## (010) Mg3Pt5B surface (space group Pmc2_1)
r2SCAN results
specific surface energy: 1.6 J m-2